First-principles data

formula & system & theory & remark & result \\
\hline
amorphous Ga-Zn-O with Ga:Zn = 1:1 & Ga atom (neighbours O at 1.78, 1.82 and 1.85 Å; H at 1.66 Å; nearest metal Zn at 2.75 Å; 1.66 Å from the defect) at an O vacancy holding one H (charge +1; as H on metal; the missing O was bonded to 2 Ga and 1 Zn; nearest metals Ga at 1.8 Å, Ga at 1.9 Å, Zn at 2.6 Å, Zn at 2.9 Å and Ga at 3.3 Å) & HSE06 on r2SCAN geometries & such values missed their lab check; a learned potential made the glass; the sign means little, as η is near 1 & C_Q (e²qQ/h) of ⁷¹Ga 16.6 MHz; EFG tensor asymmetry 0.92 \\
surface step HCOOH* + Cl* → HCOO* + HCl* on an Ru(0001) slab carrying 5.9 preadsorbed Cl atoms per nm² & slab cell with a surface area of 1.02 nm² & harmonic transition-state theory on optB88-vdW//rev-vdW-DF2 & the same calculation in rev-vdW-DF2 missed its lab check on clean surfaces' barriers; the saddle is mainly another motion than the bond's breaking & log₁₀(k$_{1}$/s⁻¹), forward step, per site with θ = 1 for each adsorbed reactant, T = 200 °C 3.5; log₁₀(k$_{1}$/s⁻¹), forward step, per site with θ = 1 for each adsorbed reactant, T = 300 °C 5.0; log₁₀(k$_{1}$/s⁻¹), forward step, per site with θ = 1 for each adsorbed reactant, T = 400 °C 6.0; base-10 logarithm of the per-site reverse rate constant in s⁻¹ at 300 °C and unit coverages 7.1 \\